Ni₅In₃Sn₂ (space group Cmcm, no. 63) by r2SCAN -> average atomic basin volume of nickel from Bader analysis 13.3 Å^3, average atomic basin volume of indium from Bader analysis 18.4 Å^3, average atomic basin volume of tin from Bader analysis 18.7 Å^3
Ba₂In₃Ga (space group Cm, no. 8) by r2SCAN -> imaginary part of the interband dielectric function at 0.5 eV 29, imaginary part of the interband dielectric function at 0.75 eV 22, imaginary part of the interband dielectric function at 1 eV 21, imaginary part of the interband dielectric function at 1.25 eV 30, imaginary part of the interband dielectric function at 1.5 eV 28, imaginary part of the interband dielectric function at 2 eV 31
Rb₃Np₃ZrSe₈ (space group R3̄m, no. 166) by r²SCAN+rVV10 shifted to the HSE06 gap -> refractive index in the long-wavelength limit 2.50, ion-clamped dielectric constant 6.24, n at 589 nm 2.17, long-wavelength Δn 0.462, optical birefringence at 589 nm 0.151, lowest photon energy with direct absorption coefficient α_dir ≥ 1 μm⁻¹ 1.54 eV
SrMgAu₂Zn (space group I4̄m2, no. 119) by r2SCAN -> theoretical E_gap 0.00 eV